Simulation summary

Crystal, Case, Functional, Remark, Adsorption energy relative to that on the clean surface (positive = destabilized) [eV]
MoCl5 adsorbed on Mo(110) precovered with 14.3 Zn per nm², 1.12 nm² cell, optB88-vdW//rev-vdW-DF2, the same calculation in rev-vdW-DF2 missed its lab check on clean surfaces; an adsorbed state may be short-lived; it may split as it lands, 3.30
H2(ads) on O-precovered Ru(10-15) with an O areal density of 11.8 × 10^14 cm⁻², A = 1.35 nm², optB88-vdW//rev-vdW-DF2, the same calculation in rev-vdW-DF2 missed its lab check on clean surfaces; it may split as it lands; the search may have missed a lower arrangement of the layer, 0.30